Computed values

crystal; space group; system; theory; remark; result; measured
zinc-blende cadmium monosulfide; -; -; DD-r2SCANH; -; calculated Eg 2.60 eV; band gap = 2.42 eV (sphalerite, 298 K)
InGa4PAs4; Cm; -; DFT-r2SCAN; -; average electron effective mass 0.05 m_e; -
BaBiO2Br; I4mm; -; DFT (LDA); -; "average electronic part of the relative permittivity 5.112; static refractive index n(0) averaged over directions 2.261; optical birefringence (extraordinary minus ordinary) -0.250"; -
orthorhombic ScAlTa2O8; Cmmm, No. 65; -; MACE-MPA-0 (machine-learned potential); -; average volume per atom 11.4 Å^3/atom; -
Sb2SSeTe; P21/m; +3% biaxial strain in the (010) plane; HSEsol; -; calculated Eg 0.67 eV; -
Ba2Cu3AgO4; C2/m; -; PET-OMat-S (machine-learned potential); without LO-TO splitting; top zone-centre optical mode 598 cm^-1; -
MgS2; Pa-3; +1% biaxial strain in the (001) plane; r2SCAN0; -; calculated direct band gap 4.728 eV; -
hexagonal LuIr; P63/mmc, No. 194; -; optB88-vdW; -; "N(E) within ~0.2 eV of EF 0.952 states/eV per atom; average Fermi velocity 3.458 10⁵ m/s; G_Hill 42.32 GPa; Young's modulus (Voigt–Reuss–Hill average) 114.0 GPa; C11 158.7 GPa; C12 80.75 GPa"; -
tetragonal Sc2RhPt; P4/mmm, No. 123; -; r2SCAN-L; -; average volume per atom 17.3 Å^3/atom; -
triclinic K2Ca2I5Br; P1, No. 1; -; DFT-r2SCAN; -; enthalpy of formation -1.99 eV per atom; -
orthorhombic vanadium disilicide (VSi2); Fddd, No. 70; -; SevenNet-l3i5 (machine-learned potential); -; enthalpy of formation -0.50 eV per atom; VSi2 (P6222): formation enthalpy = -30 kcal/mol, or -0.434 eV/atom (298 K)
CaPtH4; Immm; -; SevenNet-0 (machine-learned potential); "doubtful: it relaxed to a cell whose proportions differ from the given one's by over 8%; without LO-TO splitting"; top zone-centre optical mode 2065 cm^-1; -
Ca3Cd2P4; C2/m; -; DFT-HSE06; -; average volume per atom 22.4 Å^3/atom; -
tetragonal ordered Sn0.125Ge0.75Si0.125; I-4, No. 82; -; DFT-r2SCAN; without LO-TO splitting; top zone-centre optical mode 373 cm^-1; -
tetragonal MgZn4SSe4; I-4m2, No. 119; uniaxial [001] strain of +2%; DFT (LDA); -; average volume per atom 22.4 Å^3/atom; -
orthorhombic PdAu3; Pmm2, No. 25; -; OFR2; doubtful; "N(E) within ~0.2 eV of EF 0.371 states/eV per atom; average Fermi velocity 8.018 10⁵ m/s"; -